{"formula": "Bi3SbTe6", "sg": "No. 160", "case": "biaxially strained by -0.8% in the (0001) plane", "xc": "PBE+D3(BJ)", "energy relative to the unstrained cell [meV/atom]": 0.870, "mean in-plane stress, positive in tension [GPa]": -0.529}
{"formula": "Ba2SrTi3O9", "sg": "Cm", "case": "-1% biaxial strain in the (001) plane", "xc": "r2SCAN", "electron effective mass [m_e]": 0.77}
{"formula": "Ti2MoHf2N5", "sg": "No. 44", "xc": "MACE-MPA-0 (machine-learned potential)", "remark": "without LO-TO splitting", "highest zone-center phonon [cm-1]": 497}
{"formula": "PbSnSTe", "sg": "No. 160", "case": "in the HgPbSTe lattice", "xc": "PBE", "density of states within about 0.2 eV of the Fermi level [states/eV per atom]": 0.349, "mean Fermi velocity [10⁵ m/s]": 3.984}
{"formula": "Sc3In2AlN6", "sg": "P3m1", "case": "+0.75% biaxial strain in the (0001) plane", "xc": "PBEsol", "strain normal to the (0001) plane [%]": -0.355}
{"formula": "ReSSe", "sg": "P3m1", "xc": "r2SCAN+rVV10", "formation energy [eV/atom]": -0.3}
{"formula": "VTaC2", "sg": "No. 166", "xc": "PBE", "volume [Å³/atom]": 10}
{"formula": "Sn5SSeTe3", "sg": "I4mm", "case": "+1% biaxial strain in the (110) plane", "xc": "CHGNet 0.3.0 (machine-learned potential)", "energy relative to the unstrained cell [meV/atom]": 0.378, "mean in-plane stress, positive in tension [GPa]": 0.203}
{"formula": "HfZr2SiO8", "sg": "I-4", "case": "at 5 GPa", "xc": "WC", "hole mass (harmonic mean over directions) [m_e]": 2.078}
{"formula": "LaScO3", "sg": "P3m1", "case": "at 8 GPa", "xc": "r2SCAN", "lattice constant a [Å]": 3.654, "lattice constant c [Å]": 5.672, "density [g/cm³]": 5.869, "mean distance to the nearest neighbour [Å]": 2.175, "shortest distance from Sc to its first shell of neighbours [Å]": 1.987, "longest distance from Sc to its first shell of neighbours [Å]": 2.126, "experiment": "LaScO3 (perovskite, Pnma) at ambient pressure: density 5.786 g/cm³ (from unit-cell volume)"}
{"formula": "InGaS3", "sg": "R3c", "xc": "PBEsol", "elastic Debye temperature [K]": 282.4}
{"formula": "cubic diamond (C)", "case": "biaxially strained by +1.5% in the (111) plane", "xc": "PBE", "lowest optical phonon at the zone centre (negative if imaginary) [cm⁻¹]": 1240, "mean electronic relative permittivity": 5.910, "long-wavelength refractive index (mean over directions)": 2.431, "birefringence (extraordinary less ordinary index)": -0.041, "experiment": "unstrained C (diamond, Fd-3m): electronic permittivity 5.66, refractive index 2.419 (visible); unstrained C (graphite, P63/mmc): size of the birefringence 0.5 (single crystal)"}